DFT results

Calculations on polar orthorhombic (Pca21) ZrO2 with Ce on 6.25% of the cation sites (film orientation (111), -1% biaxial strain, Zr30Ce2O64 simulation cell, one quasi-random structure) with LDA (remark: not checked against measurements) yield a mean strain-clamped static permittivity, electronic plus ionic of 25.5, a through-thickness static dielectric constant at fixed strain of 26.0, an average high-frequency dielectric constant ε∞ of 5.66, an ε11^S (static, a = long axis) of 21.7, a κ along b (static, fixed strain) of 27.0 and a static dielectric constant parallel to the polarization axis c at constant strain of 27.6.

With LDA, we obtain for polar orthorhombic Hf0.5Zr0.5O2 (space group Pca2₁) (film orientation (111), 0% biaxial strain, Hf16Zr16O64 simulation cell, one quasi-random structure) (remark: not checked against measurements) a mean strain-clamped static permittivity, electronic plus ionic of 22.7, a through-thickness static dielectric constant at fixed strain of 22.8, an average high-frequency dielectric constant ε∞ of 5.33, an ε11^S (static, a = long axis) of 20.1, a κ along b (static, fixed strain) of 25.1 and a static dielectric constant parallel to the polarization axis c at constant strain of 23.0.

Calculations on perovskite SrTiO3 with 3 Ca for Sr in 8 formula units (one quasi-random cell, stress-free, space group Pm, pseudocubic axes a ≤ b ≤ c, single domain at 0 K and fixed strain) with PBEsol (remark: the same calculation in r2SCAN+rVV10 missed its lab check; the perovskite cell's tilts and polarity may come from its cation order; a very soft mode makes the permittivity uncertain along one axis; the cell is polar, so this may be a frozen ferroelectric's response; omits the quantum motion that keeps real SrTiO3 non-polar) yield a ⟨εs⟩ of 325, an εs along a of 700, a static dielectric tensor component εbb of 183 and a static dielectric constant along c of 94.6.

With r2SCAN+rVV10, we obtain for Ge-doped tetragonal ZrO2 (P42/nmc) with 6.25% of the cation sites substituted (coherent with the (111) plane of the polar phase at +1% biaxial strain, in its own most stable orientation, one SQS supercell (Zr30Ge2O64)) (remark: this method missed its lab check) a mean strain-clamped static permittivity, electronic plus ionic of 41.0, a strain-clamped static relative permittivity normal to the film, c axis at about 55° to the normal of 32.7, a lowest principal static dielectric constant at constant strain of 19.0, an intermediate principal clamped static permittivity ε^S of 41.4 and a largest principal static εr at constant strain of 62.5.